Simulation summary

Crystal & Symmetry & Case & Functional & Remark & Result \\
\hline
SrSi6N8 & Imm2 & V_Si, Wyckoff position 4d (0, 0.37, 0.49) & r2SCAN with HSE06 band edges & - & E(+1/0) - E_VBM 0.75 eV; E_CBM - E(+1/0) 3.71 eV; E(0/-1) - E_VBM 1.26 eV; E_CBM - E(0/-1) 3.20 eV; E(-1/-2) - E_VBM 1.80 eV; E_CBM - E(-1/-2) 2.66 eV \\
AgScSe2 & P-3m1 & F_Se & r2SCAN with HSE06 band edges & - & E(+1/-1) - E_VBM 1.15 eV; E_CBM - E(+1/-1) 0.37 eV \\
CuBeGaSe3 & Cm & Cu_Ga & r2SCAN with HSE06 band edges & further charges may be stable & E(-1/-2) - E_VBM 1.12 eV; E_CBM - E(-1/-2) 0.68 eV \\
HgCd2Te2Se & Cmc21 & V_Se & r2SCAN+rVV10 with HSE06 band edges & - & E(+2/0) - E_VBM 0.33 eV; E_CBM - E(+2/0) 0.68 eV \\
cubic indium nitride & - & H_i & r2SCAN with HSE06 band edges & - & E(+1/0) - E_VBM 0.46 eV; E_CBM - E(+1/0) 0.01 eV \\
Ru3Al2Si3 & P-1 & V_Si, site multiplicity 2, Wyckoff letter i, coordinates 0.27, 0.03, 0.52 & hybrid DFT (HSE06) & - & E(-3/-4) - E_VBM 0.03 eV; E_CBM - E(-3/-4) 0.57 eV \\
Ca2P2S6 & P21/c & V_P & hybrid DFT (HSE06) & - & E(+1/-1) - E_VBM 2.35 eV; E_CBM - E(+1/-1) 1.87 eV; E(-1/-3) - E_VBM 3.12 eV; E_CBM - E(-1/-3) 1.11 eV \\
ordered Mg0.2Cd0.8S & R3m & Tm_Cd, Wyckoff site 3a, x = 0, y = 0, z = 0.8 & hybrid DFT (HSE06) & 4f levels left out & E(+1/0) - E_VBM 2.35 eV; E_CBM - E(+1/0) 0.04 eV \\
SrMgB2O5 & P21/c & Al_Mg & DD-RSH-CAM & - & E(+1/-1) - E_VBM 7.27 eV; E_CBM - E(+1/-1) 1.72 eV \\
kyanite-type Al2GeO5 & P-1 & Al vacancy, site 2i at 0.04 0.32 0.3 & r2SCAN with HSE06 band edges & further charges may be stable & E(-2/-3) - E_VBM 3.38 eV; E_CBM - E(-2/-3) 2.66 eV \\
Cu2HfTe3 & C2/m & Gd_Cu, site multiplicity 4, Wyckoff letter i, coordinates 0.29, 0, 0.58 & r2SCAN with HSE06 band edges & 4f levels left out & E(+2/+1) - E_VBM 0.32 eV; E_CBM - E(+2/+1) 0.23 eV; E(+1/0) - E_VBM 0.49 eV; E_CBM - E(+1/0) 0.06 eV \\
α-gallium fluoride & - & F_i & hybrid DFT (HSE06) & - & E(+1/0) - E_VBM 1.52 eV; E_CBM - E(+1/0) 6.23 eV; E(0/-1) - E_VBM 3.82 eV; E_CBM - E(0/-1) 3.93 eV \\
Sr3Ga3SbSi2O14 & P321 & Mg_Ga & hybrid DFT (HSE06) & - & E(0/-1) - E_VBM 1.10 eV; E_CBM - E(0/-1) 4.41 eV \\
lithium hexafluorotantalate (LiTaF6) & R-3 & H_i & DD-RSH-CAM & - & E(+1/-1) - E_VBM 9.71 eV; E_CBM - E(+1/-1) 3.31 eV \\
ordered BeGe0.5Si0.5As2 & I-4 & Fe_Ge & r2SCAN with HSE06 band edges & - & E(0/-1) - E_VBM 0.34 eV; E_CBM - E(0/-1) 0.92 eV \\
Al4SnSe7 & Pc & interstitial Se & hybrid DFT (HSE06) & - & E(+2/0) - E_VBM 0.72 eV; E_CBM - E(+2/0) 2.49 eV; E(0/-1) - E_VBM 1.83 eV; E_CBM - E(0/-1) 1.38 eV; E(-1/-2) - E_VBM 2.08 eV; E_CBM - E(-1/-2) 1.13 eV \\
β-tin monosulfide & - & Sb_Sn & hybrid DFT (HSE06) & By its imaginary polar vibration the perfect crystal would distort at 0 K, and these numbers are for the undistorted form & E(+1/0) - E_VBM 0.57 eV; E_CBM - E(+1/0) 0.00 eV \\
Ag3AuSe2 & I4132 & V_Au & r2SCAN with HSE06 band edges & - & E(0/-1) - E_VBM 0.04 eV; E_CBM - E(0/-1) 0.85 eV \\
rutile tin dioxide & P42/mnm & (Ta_Sn–V_Sn) defect complex & hybrid DFT (HSE06) & Ta_Sn–v_Sn can rearrange into a lower defect & E(-2/-3) - E_VBM 2.20 eV; E_CBM - E(-2/-3) 0.64 eV \\
Ge2ON2 & Cmc21 & S_N & r2SCAN with HSE06 band edges & - & E(+1/-1) - E_VBM 3.63 eV; E_CBM - E(+1/-1) 0.81 eV \\
ordered ZnSn0.5Si0.5P2 & I-4 & C_P & r2SCAN with HSE06 band edges & - & E(0/-1) - E_VBM 0.04 eV; E_CBM - E(0/-1) 1.91 eV \\
BaCaMgAsP & Cmc21 & V_Mg & r2SCAN+rVV10 with HSE06 band edges & further charges may be stable & E(+4/+3) - E_VBM 0.01 eV; E_CBM - E(+4/+3) 1.30 eV; E(+3/-2) - E_VBM 0.10 eV; E_CBM - E(+3/-2) 1.21 eV \\
Ba3Lu4O9 & R32 & Zr_Lu & DD-RSH-CAM & The perfect crystal gains by a distortion that a defect or a carrier set off in another calculation, so it is probably unstable at 0 K, and these numbers are for the undistorted form & E(+1/0) - E_VBM 5.16 eV; E_CBM - E(+1/0) 0.83 eV \\
BiMgVO5 & P21/c & Li_Mg & r2SCAN with HSE06 band edges & - & E(0/-1) - E_VBM 0.90 eV; E_CBM - E(0/-1) 3.50 eV \\